t-HfO2 (112) slab in vacuum (P42/nmc, 5 cation layers), hkl relative to a 3.6 Å × 3.6 Å × 5.2 Å cell, unpassivated, symmetry enforced by PBEsol on r²SCAN+rVV10 geometries (remark: not checked against measurements; keeps its phase only while its symmetry is held) => surface energy per unit area (mean of both faces) 1.77 J m⁻², relative energy with the bulk monoclinic (P21/c) phase set to zero 939.1 meV per cation, absolute vacuum-level difference between the two surfaces 0.00 eV
a free-standing (001) film of 5 cation layers cut from monoclinic (P21/c) Hf0.5Zr0.5O2, Hf and Zr in alternate planes, bare by r²SCAN+rVV10 (remark: not checked against measurements) => surface energy per unit area (mean of both faces) 1.92 J m⁻², relative energy with the bulk monoclinic (P21/c) phase set to zero 636.4 meV per cation, bulk energy of the parent phase with respect to monoclinic P21/c bulk 0.4 meV per cation, absolute vacuum-level difference between the two surfaces 0.06 eV
antipolar o-ZrO2 (211) film (Pbca, freestanding, 5 cation layers thick), indices based on a 10.1 × 5.3 × 5.1 Å unit cell, -1.5% in-plane biaxial strain, no adsorbates by LDA on r²SCAN+rVV10 geometries (remark: not checked against measurements) => surface energy per unit area (mean of both faces, relative to the equally strained crystal) 1.37 J m⁻², energy above the unstrained bulk P21/c phase 399.2 meV per cation, ΔE_bulk of the parent crystal at the same strain vs. the strain-free m-phase (P21/c) 21.7 meV per cation, absolute vacuum-level difference between the two surfaces 0.00 eV